Computed values

r2SCAN meta-GGA predicts that a Zn atom (bonded to 4 O; 3.84 Å from the defect) at interstitial H (charge -1; as H on metal; nearest metals Zn at 1.7 Å, Ga at 1.8 Å, In at 2.6 Å, Ga at 3.0 Å and Zn at 3.0 Å) in amorphous oxide with a metal composition of In:Ga:Zn = 2:1:3 (remark: such values missed their lab check; a learned potential made the glass; usually not the lowest form at this charge) has a quadrupole coupling C_Q of ⁶⁷Zn of 14.0 MHz and a field-gradient asymmetry η of 0.11.
DD-r²SCAN predicts that Hf-site W next to Hf-site Ba in monoclinic hafnium oxide (in its lowest form at each charge) (remark: the supercell may bias an open shell's anisotropy; not checked against measurements) has a slope of the formation energy with tensile biaxial strain in the (001) plane (charge -2, Fermi level at the valence band top) of -354 meV/% and a slope of the formation energy with tensile strain under uniaxial stress along [100] (charge -2, Fermi level at the valence band top) of -201 meV/%.
r²SCAN ΔSCF on r²SCAN+rVV10 geometries gives a C atom (in C6H18N3Ti; bonded to 3 H and N; 5.1 Å above the adsorbate-free surface's top heavy atom; one of 5 alike) of reacted TiCp(NMe2)3 (split into C6H18N3Ti (on Si and Ti) and C5H5 (on Ti)) on pristine C54 TiSi₂(001) (coverage 0.64 per nm²) (remark: its lab check passed, but had no case like this; the thin slab distorts; the surface is metastable, as it has a lower form; other products may be lower; the hole is probably overscreened in this small cell; a charge-transfer final state, so the main line may lie higher) a core-level C 1s binding energy (from the Fermi level, calibrated to one measured line) of 286.02 eV.
r²SCAN+rVV10//rev-vdW-DF2 gives the surface reaction CCHCHCCHC(ads) → CCHCHC(ads) + CHC(ads) on CO-covered Rh(111) (4.0 CO per nm²) (1.01 nm² cell) (remark: the same calculation in rev-vdW-DF2 missed its lab check on clean surfaces' barriers; the slab's lower magnetic state isn't used) an activation barrier from the adsorbed reactant of 1.45 eV, a reverse activation barrier from the separately adsorbed products of 1.23 eV and an energy of the transition state less that on the clean surface, both relative to the gas of 0.08 eV.
r2SCAN meta-GGA gives an O atom (bonded to 3 Ga; to 4 Ga without the defect; 3.52 Å from the defect) at an O vacancy (charge +2; the missing O was bonded to 2 Ga and 1 Zn; nearest metals Zn at 1.7 Å, Ga at 2.2 Å, Ga at 2.6 Å, Ga at 3.1 Å and Zn at 3.1 Å) in amorphous Ga-Zn oxide (Ga:Zn = 2:1) (remark: not checked against measurements; a learned potential made the glass; includes a lasting rearrangement of the glass; without the cell's charged background, about 0.2 eV higher per unit of positive charge; with the core hole its sign may differ) an initial-state O 1s binding-energy shift (relative to its element's mean in the defect-free film) of -0.11 eV and an initial-state O 1s binding-energy shift (relative to the same atom without the defect) of 0.25 eV.
transition-state theory on rev-vdW-DF2//r²SCAN+rVV10 gives the reaction Te (adatom) + P (top layer) → Te (top layer) + P (adatom) (an adatom's exchange into the top layer) on clean InP(110) (1.47 nm² cell) (remark: not checked against measurements) a log10 of the rate constant of crossing the barrier in s⁻¹ (400 °C) of 6.1, a log10 of the rate constant of crossing the barrier in s⁻¹ (550 °C) of 7.3 and a log10 of the rate constant of crossing the barrier in s⁻¹ (700 °C) of 8.2.
rev-vdW-DF2 predicts that the carbon-depositing step CHCC* → CHC* + C* on aluminum-terminated NiAl(100) (remark: this method missed its lab check; a much lower path may exist) has an activation barrier from the adsorbed reactant of 2.08 eV.
r²SCAN on HSE06 geometries predicts that a N self-interstitial next to Al-site B in AlN (aluminum nitride) (charge +1, spin 1, about Cs symmetry, nucleus: N with 4 Al at 1.84 to 1.87 Å, 2.64 Å from the atom with the most spin) (remark: the ground state is unsure) has a quadrupole coupling eQVzz/h of ¹⁴N of -0.37 MHz and a net spin on the atom (in its Voronoi cell) of 0.049 electrons.
r²SCAN+rVV10//rev-vdW-DF2 gives the reaction Cu(cod)* → Cu* + cod* on Al/Cu-terminated η2-CuAl(001) (axes b < c < a) (cod: 1,5-cyclooctadiene) (remark: this method puts whole depositions too far uphill) a reaction energy (each species adsorbed separately) of 0.62 eV.
PBE0-D3(BJ)/SMD//B3LYP-D4 predicts that HF/H₃PO₄ attack on the Si–O bond of Si(NH₂)₂(OH)–OSiH₃ (SiON cluster model) in water (3 further explicit waters, etchant at 1 mol/L, its parts already together, associative path) (remark: this method missed its lab check) has a Gibbs energy of the fourth intermediate relative to the separated reactants (adduct, 25 °C) of -68.7 kJ/mol, a Gibbs energy of the fifth intermediate relative to the separated reactants (adduct, 25 °C) of -59.3 kJ/mol, a Gibbs energy of the sixth transition state relative to the separated reactants (Si-O breaks, 25 °C) of -33.8 kJ/mol and a Gibbs energy of the product complex relative to the separated reactants (25 °C) of -74.0 kJ/mol.
rev-vdW-DF2//r²SCAN+rVV10 gives the reaction O-H* + O-PCl2* → (O)2PCl* + HCl (later ligand exchange; following O-H* + PCl3 → O-PCl2* + HCl; the grafted P is bonded to one O of the surface) on OH-covered a-SiO₂ with 4.1 OH nm⁻² (1.45 nm² cell) (remark: not checked against measurements; one patch of a glass that a learned potential made) a reaction energy (to the separated products) of 0.34 eV, a reaction energy (to the separated products, at the best site found) of 0.33 eV, a reaction energy (to the adsorbed products, before desorption) of 0.00 eV and a desorption energy of the gaseous product of 0.33 eV.
PBEsol on rescaled r²SCAN geometries gives a free-standing wire, 0.98 nm across and running along [001], of Cu₃Al (Pmmn) (with the a axis shorter than b, 28 atoms per repeat, as Al7Cu21) (remark: this method missed its lab check on elements' work functions) a work function of 4.50 eV.
r²SCAN with semicore states gives an O atom (bonded to 2 In and 2 Zn at 1.94 to 2.35 Å) in amorphous oxide with a metal composition of In:Ga:Zn = 2:3:1 (defect-free, quenched sample 4) (remark: such values missed their lab check; a learned potential made the glass) a quadrupole coupling C_Q of ¹⁷O of -3.15 MHz.
r2SCAN meta-GGA gives vacancy-assisted Os migration in TiN (titanium nitride) (Fm3̄m) (on N's site, paired with a vacancy of N) a Bader charge of Os (at the transition state) of -1.26 e, a magnetic moment of Os (at the transition state) of 0 μB, a relaxation volume (at the transition state) of 21.6 Å³, a shortest Os-N distance (at the transition state) of 2.04 Å and a shortest Os-Ti distance (at the transition state) of 2.24 Å.
r²SCAN on HSE06 geometries gives the Mg vacancy next to Mg-site Ti in MgO (magnesium oxide) (charge +2, spin 1, about C2v symmetry, nucleus: Mg with 6 O at 2.00 to 2.24 Å, 2.24 Å from the atom with the most spin, mean of 2 alike) (remark: HSE06, which gave the structure, may spread the hole too far) a quadrupole coupling eQVzz/h of ²⁵Mg of 3.87 MHz and a net spin on the atom (in its Voronoi cell) of 0.004 electrons.
HSE06 hybrid DFT predicts that V_O + F near the Al₂O₃/GaN(0001) interface (1.1 Å into the amorphous Al2O3 from interface 1, the Ga face, (0001), of GaN against Al2O3) (remark: one site in one model; a metastable level; its depth differs with its charge; this method missed its lab check) has a transition level above valence band of GaN (0/-1) of 3.20 eV.